DFT-r2SCAN predicts that vacancy-mediated migration of K in zirconium carbide (ZrC) (Fm$\bar{3}$m) (Zr-site substitutional–vacancy pair, vacancy also on the Zr site) (remark: not checked against measurements) has a solute-vacancy binding energy (positive if they attract) of 4.14 eV.
RPBE on r2SCAN geometries gives vacancy-mediated migration of Os in niobium nitride (NbN) (P$\bar{6}$m2) (Nb-site substitutional–vacancy pair, vacancy also on the Nb site) (remark: not checked against measurements) a solute-vacancy binding energy (positive if they attract) of 1.39 eV.
PBEsol on r2SCAN geometries gives vacancy-mediated migration of Co in tantalum nitride (TaN) (P$\bar{6}$2m) (Ta-site substitutional–vacancy pair, vacancy also on the Ta site) (remark: not checked against measurements; may not be converged with the cell's size) a solute-vacancy binding energy (positive if they attract) of -0.08 eV.
PBEsol on r2SCAN geometries predicts that vacancy-mediated migration of Ir in titanium aluminum carbide (Ti$_{2}$AlC) (P6$_{3}$/mmc) (Al-site substitutional–vacancy pair, vacancy also on the Al site) (remark: not checked against measurements) has a solute-vacancy binding energy (positive if they attract) of 0.36 eV.
optB86b-vdW on r2SCAN geometries gives Ti migration by the vacancy mechanism in VN (P-6m2) (on V's site, paired with a vacancy of V) (remark: not checked against measurements) a solute-vacancy binding energy (positive if they attract) of 0.33 eV.
RPBE on r2SCAN geometries predicts that Bi migration by the vacancy mechanism in NbC (Fm-3m) (on Nb's site, paired with a vacancy of Nb) (remark: not checked against measurements; the ideal crystal is unstable in this method; the host rearranges differently round the pair and the lone vacancy) has a solute-vacancy binding energy (positive if they attract) of 0.45 eV.
optB86b-vdW on r2SCAN geometries gives vacancy-mediated migration of Ga in ruthenium silicide (RuSi) (Pm$\bar{3}$m) (Si-site substitutional–vacancy pair, vacancy also on the Si site) (remark: not checked against measurements; may not be converged with the cell's size) a solute-vacancy binding energy (positive if they attract) of -0.11 eV.
PBEsol on r2SCAN geometries gives Zr migration by the vacancy mechanism in V2N (P-31m) (on V's site, paired with a vacancy of V) (remark: not checked against measurements) a solute-vacancy binding energy (positive if they attract) of 0.31 eV.
RPBE on r2SCAN geometries gives vacancy-mediated migration of Mo in titanium silicide (TiSi$_{2}$) (Cmcm) (on the Ti site, paired with a V_Ti, axes a < c < b) (remark: not checked against measurements) a solute-vacancy binding energy (positive if they attract) of 0.21 eV.
optB86b-vdW on r2SCAN geometries gives Ag migration by the vacancy mechanism in RhAl (Pm-3m) (on Al's site, paired with a vacancy of Al) (remark: not checked against measurements) a solute-vacancy binding energy (positive if they attract) of -0.13 eV.
DFT-r2SCAN predicts that K migration by the vacancy mechanism in Ti2N (P42/mnm) (on Ti's site, paired with a vacancy of Ti) (remark: not checked against measurements; the host rearranges differently round the pair and the lone vacancy) has a solute-vacancy binding energy (positive if they attract) of 1.43 eV.
RPBE on r2SCAN geometries gives Nb migration by the vacancy mechanism in TaSi2 (P6222) (on Ta's site, paired with a vacancy of Ta) (remark: not checked against measurements) a solute-vacancy binding energy (positive if they attract) of -0.01 eV.